Calculated properties

- SbPS4 [P-1]: r2SCAN+rVV10 net magnetic moment μ 0.00 μB/atom
- Li3MgTi6V2N12 [P-1]: r²SCAN ΔHf -1.50 eV/atom
- BeTa2O6 (beryllium tantalum oxide) [R32]: HSE computed Eg 4.81 eV
- Cs7KTl4Mn4Br12Cl12 [Cm]: HSE average altermagnetic spin splitting (HSE06) 0.179 eV
- Nb3Mn3ZnSi2 (niobium manganese zinc silicide) [Pnma], (101)-oriented surface: r²SCAN work function φ 4.06 eV
- AuMoN (gold molybdenum nitride) [P21/m]: r²SCAN volumetric mass density 13.26 g/cc, signed distance to the hull of all other phases (positive above) 52 meV atom⁻¹, cohesive energy per atom 4.93 eV/atom, electronic density of states at the Fermi level N(EF) 0.35 per eV per atom
- Ti-Mn-Cu compound Ti8MnCu7 [P4mm]: r²SCAN bulk modulus B 132 GPa
- FeMo3O6 (iron molybdenum oxide) [R3]: r2SCAN+U volumetric mass density 6.31 g/cc, signed distance to the hull of all other phases (positive above) 16 meV atom⁻¹